Q: What does PBEsol give for the (101̄0) face of TiRh₃ (space group P6₃/mmc) (film thickness 9.4 Å)?
A: The work function is 4.36 eV.

Task: estimate the HISS result for a (001) thin film of Rh₄Pd (slab thickness ca. 14 Å, Miller indices {110} in the underlying cubic lattice, Co substitution at the outermost Rh positions) (remark: doubtful).
Answer: work function 4.40 eV

Q: What does HSE06 give for the (110) face of TaNbVW (space group F4̄3m) (film thickness 9.0 Å)?
A: The work function is 4.78 eV.

Q: What does HSE06 give for the (112̄0) face of Ru₃Ir (space group P6̄m2) (film thickness 8.1 Å)?
A: The work function is 4.46 eV.

Task: estimate the r²SCAN result for the (110) face of RuCo₄Si₅ (space group P4/mmm) (film thickness 8.0 Å).
Answer: work function 4.76 eV

Task: estimate the BEEF-vdW result for the (100) face of BaRuZnP (space group P4/nmm) (film thickness 5.9 Å).
Answer: work function 3.41 eV

Task: estimate the WC result for the (101) face of BaCaPt (space group P4/nmm) (film thickness 12.2 Å).
Answer: work function 2.97 eV

Q: What does r2SCAN+SOC give for the (100) face of hafnium monoboride (space group Cmcm) (film thickness 10.5 Å)?
A: The work function is 3.78 eV.

Task: estimate the PBEsol result for a (0001) thin film of Ti₂VMo₂ (thickness ≈ 14 Å, indices referred to the ordered cell, Nb substituted for the outermost Ti).
Answer: work function 3.64 eV

Q: What does optB88-vdW give for the (100) surface of CaY2As2 (space group P4/mbm) (11.6 Å film)?
A: The work function is 3.21 eV.

Task: estimate the WC result for the (112̄0) face of Ba₂Pt (space group R3̄m) (film thickness 6.8 Å).
Answer: work function 2.34 eV

Task: estimate the r²SCAN result for the (010) face of CdSn₅Se₆ (space group C2/m) (film thickness 6.3 Å).
Answer: work function 4.41 eV

Task: estimate the PBEsol result for the (100) face of Fe₁₀Si (space group C2/m) (film thickness 14.9 Å).
Answer: work function 4.14 eV

Q: What does WC give for the (110) face of TaPtAl (space group F4̄3m) (film thickness 10.6 Å) (remark: doubtful)?
A: The work function is 4.08 eV.

Task: estimate the r²SCAN result for the (010) face of Au₆Sn₃Bi (space group Cmc2₁) (film thickness 10.8 Å).
Answer: work function 4.53 eV

Q: What does r²SCAN give for the (110) face of Ru₄IrNiAl₄ (space group P4mm) (film thickness 6.2 Å)?
A: The work function is 4.92 eV.